Formula & Symmetry & Functional & Remark & Formation energy referenced to the R$\bar{3}$m phases of K$_2$PbS$_2$O$_8$ and K$_2$PbSe$_2$O$_8$ [meV per atom] \\
\hline
K2PbSeSO8 & R3m & DFT (LDA) & doubtful: the cell and its end members may not have kept one structure & 4.717 \\